Computed values

Q: What does DFT-r2SCAN give for AlCo4CuSe8 (F-43m)?
A: The conduction-band density-of-states effective mass is 3.7 m₀, the effective conduction band density of states (300 K) is 1.8e+20 cm^-3, the E_CB2 − E_CB1 is 0.01 eV, the valence-band hole effective mass is 3.0 m₀, the mdh* is 6.8 m₀ and the Nv at 300 K is 4.4e+20 cm^-3.

Task: estimate the r2SCAN+U+rVV10 result for AuFe2TlCl8 (P-1).
Answer: conduction-band density-of-states effective mass 13 m₀, effective conduction band density of states (300 K) 1.2e+21 cm^-3, spacing of the two lowest conduction bands in the spin channel of the CBM 0.00 eV, valence-band hole effective mass 10 m₀, mdh* 6.4 m₀ and Nv at 300 K 4.1e+20 cm^-3

Task: estimate the DFT-r2SCAN result for Ag3FrF6 (P1).
Answer: conduction-band density-of-states effective mass 4.6 m₀, effective conduction band density of states (300 K) 2.5e+20 cm^-3, spacing of the two lowest conduction bands in the spin channel of the CBM 0.01 eV, valence-band hole effective mass 3.1 m₀, mdh* 4.1 m₀ and Nv at 300 K 2.1e+20 cm^-3

Task: estimate the r2SCAN+rVV10 result for C26H34I2N6Ni (P-1).
Answer: conduction-band density-of-states effective mass 7.8 m₀, effective conduction band density of states (300 K) 5.4e+20 cm^-3, E_CB2 − E_CB1 0.03 eV, valence-band hole effective mass 41 m₀, mdh* 16 m₀ and Nv at 300 K 1.5e+21 cm^-3

Q: What does DFT-r2SCAN give for yttrium fluoroselenide (P-6m2)?
A: The conduction-band density-of-states effective mass is 0.34 m₀, the effective conduction band density of states (300 K) is 4.9e+18 cm^-3, the E_CB2 − E_CB1 is 2.48 eV, the valence-band hole effective mass is 1.4 m₀, the mdh* is 2.3 m₀ and the Nv at 300 K is 8.6e+19 cm^-3.

Q: What does r2SCAN+rVV10 give for C17H15ClN2O5 (P-1)?
A: The conduction-band density-of-states effective mass is 19 m₀, the effective conduction band density of states (300 K) is 2e+21 cm^-3, the E_CB2 − E_CB1 is 0.00 eV, the valence-band hole effective mass is 2.8 m₀, the mdh* is 3.6 m₀ and the Nv at 300 K is 1.7e+20 cm^-3.

Q: What does DFT-r2SCAN give for HgCuNa2F8 (P-1)?
A: The conduction-band density-of-states effective mass is 10 m₀, the effective conduction band density of states (300 K) is 8e+20 cm^-3, the spacing of the two lowest conduction bands in the spin channel of the CBM is 0.12 eV, the energy separation to the opposite-spin conduction band minimum is 0.20 eV, the valence-band hole effective mass is 28 m₀ and the mdh* is 15 m₀.

Q: What does r2SCAN+rVV10 give for C9H9Br3N2O3 (P-1)?
A: The conduction-band density-of-states effective mass is 7.0 m₀, the effective conduction band density of states (300 K) is 4.6e+20 cm^-3, the E_CB2 − E_CB1 is 0.11 eV, the valence-band hole effective mass is 4.8 m₀, the mdh* is 6.6 m₀ and the Nv at 300 K is 4.3e+20 cm^-3.

Task: estimate the r2SCAN+U result for SrCaMnTiO6 (Pma2).
Answer: conduction-band density-of-states effective mass 1.2 m₀, effective conduction band density of states (300 K) 3.4e+19 cm^-3, spacing of the two lowest conduction bands in the spin channel of the CBM 0.00 eV, valence-band hole effective mass 1.7 m₀, mdh* 3.1 m₀ and Nv at 300 K 1.4e+20 cm^-3

Task: estimate the r2SCAN+rVV10 result for LaCs3Br6 (C2/c).
Answer: conduction-band density-of-states effective mass 21 m₀, effective conduction band density of states (300 K) 2.5e+21 cm^-3, E_CB2 − E_CB1 0.00 eV, valence-band hole effective mass 8.4 m₀, mdh* 6.8 m₀ and Nv at 300 K 4.5e+20 cm^-3

Q: What does DFT-r2SCAN give for rubidium aluminium sulfate (C2/m)?
A: The conduction-band density-of-states effective mass is 0.54 m₀, the effective conduction band density of states (300 K) is 9.9e+18 cm^-3, the E_CB2 − E_CB1 is 1.44 eV, the valence-band hole effective mass is 3.5 m₀, the mdh* is 7.3 m₀ and the Nv at 300 K is 5e+20 cm^-3.

Task: estimate the DFT-r2SCAN result for CdSiTeO6 (P-31c).
Answer: conduction-band density-of-states effective mass 0.35 m₀, effective conduction band density of states (300 K) 5.2e+18 cm^-3, E_CB2 − E_CB1 1.03 eV, valence-band hole effective mass 4.0 m₀, mdh* 9.9 m₀ and Nv at 300 K 7.8e+20 cm^-3

Q: What does r2SCAN+rVV10 give for LaIBrF (R3m)?
A: The conduction-band density-of-states effective mass is 6.8 m₀, the effective conduction band density of states (300 K) is 4.4e+20 cm^-3, the E_CB2 − E_CB1 is 0.20 eV, the valence-band hole effective mass is 1.5 m₀, the mdh* is 3.3 m₀ and the Nv at 300 K is 1.5e+20 cm^-3.

Task: estimate the r2SCAN+rVV10 result for PaNaRbBr6 (P-31c).
Answer: conduction-band density-of-states effective mass 18 m₀, effective conduction band density of states (300 K) 1.9e+21 cm^-3, spacing of the two lowest conduction bands in the spin channel of the CBM 0.00 eV, energy separation to the opposite-spin conduction band minimum 0.42 eV, mdh* 23 m₀ and Nv at 300 K 2.7e+21 cm^-3

Task: estimate the DFT-r2SCAN result for K2PbCu(NO2)6 (Fmmm).
Answer: conduction-band density-of-states effective mass 3.6 m₀, effective conduction band density of states (300 K) 1.7e+20 cm^-3, spacing of the two lowest conduction bands in the spin channel of the CBM 1.01 eV, energy separation to the opposite-spin conduction band minimum 0.93 eV, valence-band hole effective mass 1.4 m₀ and mdh* 1.4 m₀

Q: What does r2SCAN+rVV10 give for HgCr2O7 (P32)?
A: The conduction-band density-of-states effective mass is 7.0 m₀, the effective conduction band density of states (300 K) is 4.6e+20 cm^-3, the E_CB2 − E_CB1 is 0.08 eV, the valence-band hole effective mass is 3.5 m₀, the mdh* is 3.5 m₀ and the Nv at 300 K is 1.7e+20 cm^-3.

Task: estimate the r2SCAN+rVV10 result for Bi2Ca4O (P21/m).
Answer: conduction-band density-of-states effective mass 0.13 m₀, effective conduction band density of states (300 K) 1.2e+18 cm^-3, E_CB2 − E_CB1 0.17 eV, valence-band hole effective mass 0.39 m₀, mdh* 0.59 m₀ and Nv at 300 K 1.1e+19 cm^-3

Q: What does r2SCAN+rVV10 give for SnCd2SiAs4 (I-4)?
A: The conduction-band density-of-states effective mass is 0.050 m₀, the effective conduction band density of states (300 K) is 2.8e+17 cm^-3, the E_CB2 − E_CB1 is 0.99 eV, the valence-band hole effective mass is 0.44 m₀, the mdh* is 0.79 m₀ and the Nv at 300 K is 1.8e+19 cm^-3.

Task: estimate the DFT-r2SCAN result for Fr2Bi2O5 (P1).
Answer: conduction-band density-of-states effective mass 3.6 m₀, effective conduction band density of states (300 K) 1.7e+20 cm^-3, E_CB2 − E_CB1 1.40 eV, valence-band hole effective mass 8.3 m₀, mdh* 14 m₀ and Nv at 300 K 1.3e+21 cm^-3

Task: estimate the DFT-r2SCAN result for KAm2NbO6 (C2/m).
Answer: conduction-band density-of-states effective mass 5.9 m₀, effective conduction band density of states (300 K) 3.6e+20 cm^-3, spacing of the two lowest conduction bands in the spin channel of the CBM 0.05 eV, valence-band hole effective mass 13 m₀, mdh* 12 m₀ and Nv at 300 K 1e+21 cm^-3

Task: estimate the r2SCAN+rVV10 result for C18H10F4 (P-1).
Answer: conduction-band density-of-states effective mass 3.9 m₀, effective conduction band density of states (300 K) 1.9e+20 cm^-3, E_CB2 − E_CB1 0.79 eV, valence-band hole effective mass 3.1 m₀, mdh* 5.3 m₀ and Nv at 300 K 3.1e+20 cm^-3

Q: What does r2SCAN+rVV10 give for manganese tetrathiomolybdate (P-6m2)?
A: The conduction-band density-of-states effective mass is 3.9 m₀, the effective conduction band density of states (300 K) is 1.9e+20 cm^-3, the spacing of the two lowest conduction bands in the spin channel of the CBM is 0.00 eV, the valence-band hole effective mass is 0.72 m₀, the mdh* is 0.74 m₀ and the Nv at 300 K is 1.6e+19 cm^-3.

Q: What does r2SCAN+rVV10 give for C14H7F4NO (P-1)?
A: The conduction-band density-of-states effective mass is 23 m₀, the effective conduction band density of states (300 K) is 2.8e+21 cm^-3, the E_CB2 − E_CB1 is 0.18 eV, the mdh* is 21 m₀, the Nv at 300 K is 2.4e+21 cm^-3 and the energy separation ΔE to the next valence band is 0.08 eV.

Q: What does DFT-r2SCAN give for MgPbLi2Cl6 (R3)?
A: The conduction-band density-of-states effective mass is 1.3 m₀, the effective conduction band density of states (300 K) is 3.5e+19 cm^-3, the E_CB2 − E_CB1 is 0.76 eV, the valence-band hole effective mass is 4.4 m₀, the mdh* is 14 m₀ and the Nv at 300 K is 1.3e+21 cm^-3.

Q: What does r2SCAN+U give for AlGaNiO4 (Imma)?
A: The conduction-band density-of-states effective mass is 0.35 m₀, the effective conduction band density of states (300 K) is 5.1e+18 cm^-3, the spacing of the two lowest conduction bands in the spin channel of the CBM is 1.14 eV, the valence-band hole effective mass is 2.4 m₀, the mdh* is 5.1 m₀ and the Nv at 300 K is 2.9e+20 cm^-3.

Q: What does r2SCAN+U give for Ni5Li2O10 (C2/m)?
A: The conduction-band density-of-states effective mass is 3.7 m₀, the effective conduction band density of states (300 K) is 1.8e+20 cm^-3, the spacing of the two lowest conduction bands in the spin channel of the CBM is 0.12 eV, the energy separation to the opposite-spin conduction band minimum is 0.26 eV, the valence-band hole effective mass is 3.2 m₀ and the mdh* is 3.8 m₀.

Q: What does r2SCAN+rVV10 give for Rb3Pm2ErS6 (C2/m)?
A: The conduction-band density-of-states effective mass is 1.3 m₀, the effective conduction band density of states (300 K) is 3.9e+19 cm^-3, the E_CB2 − E_CB1 is 0.38 eV, the valence-band hole effective mass is 0.90 m₀, the mdh* is 1.8 m₀ and the Nv at 300 K is 5.9e+19 cm^-3.

Q: What does DFT-r2SCAN give for WGaAcO6 (P312)?
A: The conduction-band density-of-states effective mass is 1.1 m₀, the effective conduction band density of states (300 K) is 2.8e+19 cm^-3, the E_CB2 − E_CB1 is 0.83 eV, the valence-band hole effective mass is 1.9 m₀, the mdh* is 5.7 m₀ and the Nv at 300 K is 3.4e+20 cm^-3.

Task: estimate the r2SCAN+rVV10 result for AgF2 (Cmce).
Answer: conduction-band density-of-states effective mass 8.6 m₀, effective conduction band density of states (300 K) 6.4e+20 cm^-3, spacing of the two lowest conduction bands in the spin channel of the CBM 4.18 eV, valence-band hole effective mass 3.2 m₀, mdh* 5.5 m₀ and Nv at 300 K 3.3e+20 cm^-3

Q: What does r2SCAN+rVV10 give for Cs2AtBr7 (I4/mmm)?
A: The conduction-band density-of-states effective mass is 7.6 m₀, the effective conduction band density of states (300 K) is 5.3e+20 cm^-3, the E_CB2 − E_CB1 is 0.00 eV, the valence-band hole effective mass is 0.29 m₀, the mdh* is 5.1 m₀ and the Nv at 300 K is 2.9e+20 cm^-3.

Q: What does r2SCAN+U give for MnCrP2O8 (P1)?
A: The conduction-band density-of-states effective mass is 4.8 m₀, the effective conduction band density of states (300 K) is 2.7e+20 cm^-3, the spacing of the two lowest conduction bands in the spin channel of the CBM is 0.03 eV, the valence-band hole effective mass is 14 m₀, the mdh* is 8.9 m₀ and the Nv at 300 K is 6.6e+20 cm^-3.

Q: What does r2SCAN+rVV10 give for SnCs2Se3 (C2/m)?
A: The conduction-band density-of-states effective mass is 1.0 m₀, the effective conduction band density of states (300 K) is 2.6e+19 cm^-3, the E_CB2 − E_CB1 is 0.06 eV, the valence-band hole effective mass is 1.9 m₀, the mdh* is 2.4 m₀ and the Nv at 300 K is 9.6e+19 cm^-3.